First-principles data

## Cu3Au-type PtCu₃
GGA-PBE results
volume: 13.0 Å³ per atom

## Mg₆S₃Te₂Se (P31m, #157)
LDA results
volume: 25.7 Å³ per atom